Computed values

Q: What does LDA give for monoclinic BiTeS (C2/m)?
A: The Voigt–Reuss–Hill shear modulus is 16.17 GPa, the Hill-averaged Young's modulus is 42.67 GPa, the ν (Hill average) is 0.320, the polycrystalline longitudinal sound velocity is 2.956 km s⁻¹, the transverse acoustic velocity v_T in polycrystalline form is 1.522 km s⁻¹ and the Debye temperature (elastic) is 164.7 K.